Simulation summary

## tungsten carbide WC in P6̄m2, vacancy-assisted Mg migration, occupying the W lattice site, associated with a missing W atom
PBEsol on r²SCAN geometries results
remark: the same calculation in r2SCAN missed its lab check; may not be converged with the cell's size
Q at fixed vacancy concentration: 2.79 eV

## amorphous oxide of Ga and Zn in the atomic ratio 1:5, Zn atom (bonded to 3 O; 2.96 Å from the defect) at interstitial H (charge -1; as a hydroxyl; nearest metals Ga at 2.4 Å, Zn at 2.5 Å, Zn at 2.5 Å, Zn at 2.6 Å and Zn at 3.0 Å)
DFT-r2SCAN results
remark: not checked against measurements; a learned potential made the glass; it may ionize in a larger cell; metals trap two of the electrons, and in HSE06 such forms are almost never as stable as charge +1; includes a lasting rearrangement of the glass; without the cell's charged background, about 0.2 eV higher per unit of positive charge; with the core hole its sign may differ
initial-state chemical shift of the Zn 1s binding energy from its mean in the defect-free film: 0.78 eV
initial-state ΔBE(Zn 1s) vs. the same atom without the defect: 0.23 eV